Computed values

According to r2SCAN meta-GGA, Au4Ga2Sn [No. 65] has a CIELAB lightness L* of 89, an a* of 2, a CIELAB b* (+ yellow, − blue) of 2 and a chroma C* of 2.